First-principles data

When a surface Ru atom (bonded to 6 Al and 4 Ru, and to Cl of the adsorbate; level with the adsorbate-free surface's top heavy atom; one of 2 alike) beside reacted MoCl5 (split into Cl4Mo (on Al and Ru) and Cl (on Al and Ru)) on bare RuAl(110) (coverage 1.00 per nm²) is calculated with r2SCAN ΔSCF on r2SCAN+rVV10 geometries (remark: its lab check passed, but had no case like this; other products may be lower), the XPS chemical shift of Ru 3d5/2 from the substrate component is -0.07 eV, the Ru 3d5/2 BE shift from the substrate line (initial-state part only) is 0.02 eV and the relaxation contribution to the Ru 3d5/2 chemical shift with respect to the substrate peak is -0.09 eV.